At the PET-MAD-S 1.6 (machine-learned potential) level, tetragonal ordered Sr0.5Ca0.5S (P4/mmm) shows a mixing enthalpy with respect to Fm-3m SrS and Fm-3m CaS of 29.82 meV/atom.